Task: estimate the DFT (PBEsol) result for ordered SrAl₀.₂₅Ga₀.₇₅SiH (P3m1).
Answer: formation energy referenced to the P3m1 phases of SrAlSiH and SrGaSiH 1.533 meV/atom

Q: What does DFT (PBE) give for a substitutional Cr impurity in bcc W (substituted fraction x = 1/32)?
A: The energy of substitution is 0.35 eV.